Task: estimate the DFT (LDA) result for TaMoPt₂Se₈ (P6̄m2, No. 187) (ε_[11̄00] = +1.6%, uniaxial).
Answer: density of states N(E) averaged over approximately EF ± 0.4 eV 0.551 states/eV per atom

Task: estimate the DFT (r2SCAN) result for TaMo₃S₈ (P6̄m2, No. 187) (remark: doubtful).
Answer: density of states N(E) averaged over approximately EF ± 0.4 eV 0.171 states/eV per atom

Q: What does DFT-PBEsol give for Ta5C6 (P63/mcm)?
A: The density of states N(E) averaged over approximately EF ± 0.4 eV is 0.316 states/eV per atom.

Task: estimate the DFT (r2SCAN) result for Co3Ni2Si10 (R-3m) (-1% uniaxial strain along [1-100]).
Answer: density of states N(E) averaged over approximately EF ± 0.4 eV 0.209 states/eV per atom, E(ε) − E(0) 0.849 meV/atom and uniaxial tensile stress (negative in compression) -2.267 GPa